1. kusachiite (Bi2CuO4), chlorine replacing oxygen (ClO), 1 in 16: r2SCAN (remark: not the ground state) ΔE_sub 1.86 eV
2. A15 V3Ge (Pm-3n), silicon replacing vanadium (Si_{V}), 1 in 24: r2SCAN-L (remark: doubtful: it includes the strain energy of another functional's geometry) ΔE_sub 0.22 eV
3. zirconium molybdenum germanide Zr2MoGe2 (P4/mbm), hafnium replacing zirconium (HfZr), 1 in 12: PBEsol ΔE_sub 0.20 eV
4. cesium iron oxide Cs4FeO3 (P-1), gold replacing iron (AuFe), 1 in 4: r2SCAN+rVV10 (remark: doubtful: it includes the strain energy of another functional's geometry) ΔE_sub 2.26 eV
5. cubic BaFeO3 (Pm-3m), chlorine replacing oxygen (ClO), 1 in 24: r2SCAN+rVV10 (remark: doubtful: it includes the strain energy of another functional's geometry) ΔE_sub 0.96 eV
6. Sn2Ge2S3Se5 (P3m1), bismuth replacing tin (BiSn) (next to 6 Se), 1 in 6: SevenNet-l3i5+D3(BJ) (machine-learned potential) ΔE_sub 0.72 eV
7. magnesium cadmium telluride MgCd5Te6 (P-4m2), chlorine replacing tellurium (ClTe) (site 1 of 3), 1 in 12: MACE-MPA-0 (machine-learned potential) ΔE_sub -0.09 eV
8. Zr2PS2 (R-3m), N substituting for S, 1 in 14: r2SCAN+SOC (remark: doubtful: it includes the strain energy of another functional's geometry) ΔE_sub 0.71 eV